1. pristine Cu(111), reaction Hf(OtBu)4 → C16H35HfO4* + H* (by C-H scission; Hf(OtBu)4 = tetrakis(tert-butoxo)hafnium) at a full inhibitor layer of 3-hexyne (bound by hexyne → C6H9* + ½ H2; 2.7 per nm²), less one molecule per cell,, 1.48 nm² supercell: r2SCAN+rVV10 (remark: the inhibitors move aside, over an unknown barrier) Bader charge of the reacting Cu atom at the transition state 0.16 e, Bader charge of the reacting C atom at the transition state -0.19 e, Bader charge of the reacting H atom at the transition state -0.12 e